compound	symmetry	system	functional	result
SnLa2O2S3	Pnma, no. 62	holes in the valence band	r2SCAN + spin-orbit coupling	highest power factor over relaxation time (300 K) 7.7 ×10¹⁰ W/(m K² s); highest power factor over relaxation time (600 K) 18 ×10¹⁰ W/(m K² s); highest power factor over relaxation time (900 K) 24 ×10¹⁰ W/(m K² s)
Ir2RuLa4	C2/m, no. 12	-	r2SCAN	quadrupole coupling size (Ir) 638 MHz; highest NQR line (Ir) 340 MHz
ScCrRh6	P4/mmm	-	r2SCAN + spin-orbit coupling	magnetic anisotropy constant 0.38 MJ/m³; magnetic anisotropy energy 0.27 meV per magnetic atom
Hg2SnBr8	C2/m	-	r2SCAN+rVV10	field gradient Vzz (Hg) -34.1 ×10²¹ V/m²; field gradient's asymmetry (Hg) 0.59; quadrupole coupling size (Hg) 319 MHz; highest NQR line (Hg) 168 MHz